{"compound": "Mg2SeTe", "space_group": "R3m", "system": "(11-20) surface, 15.3 Å film", "method": "r²SCAN", "calculated VBM–CBM gap [eV]": 2.79}
{"compound": "NiAu2Zn", "system": "(110) film, about 8 Å thick", "method": "HSE06", "calculated VBM–CBM gap [eV]": 0.00}
{"compound": "Zr8N2O", "space_group": "C2/m", "system": "(010) surface, 7.6 Å film", "method": "HSE06", "calculated VBM–CBM gap [eV]": 0.00}
{"compound": "trigonal AgMnSe2", "space_group": "P-3m1", "system": "(11-20) face, 7.5 Å film", "method": "HSE12", "calculated VBM–CBM gap [eV]": 0.00}